Task: estimate the r2SCAN result for titanium monoaluminide (P4/mmm) (L1_0 structure, uniaxial compression along [001], other stresses relaxed).
Answer: Ti–Ti distance for the most elongated neighbor pair under 0% compressive strain 2.811 angstrom, Ti–Ti distance for the most elongated neighbor pair under 0.8% compressive strain 2.818 angstrom, Ti–Ti distance for the most elongated neighbor pair under 2% compressive strain 2.829 angstrom, Ti–Ti distance for the most elongated neighbor pair under 4% compressive strain 2.850 angstrom, Ti–Ti distance for the most elongated neighbor pair under 6% compressive strain 2.873 angstrom and Ti–Ti distance for the most elongated neighbor pair under 8% compressive strain 2.898 angstrom

Task: estimate the r2SCAN result for hcp Ti, (11-21)[1-100] symmetric tilt GB (pulled along its normal at 0 K with the lateral lattice held, 36-site bicrystal 5.1 Å across at its narrowest with boundaries 13 Å apart, 450 eV cutoff, strain counted from the clean bicrystal's length) (remark: a lower structure of the boundary may exist; the cell's two boundaries interact).
Answer: bond length of the Ti–Ti neighbors most stretched under load at peak stress 3.91 angstrom, radius of the largest void, to the nearest nucleus, at the highest stress 2.1 angstrom and maximum relative lateral slip of neighbor atoms at the stress maximum 0.7 angstrom